According to RPBE//rev-vdW-DF2, CH3O adsorbed on Ru(10-15) precovered with 1.8 (EtCp) per nm² (1.69 nm² cell) (remark: the same calculation in rev-vdW-DF2 missed its lab check on clean surfaces; the clean surface's cell may differ in width) has an adsorption energy difference from the bare surface (positive if weaker) of 0.21 eV.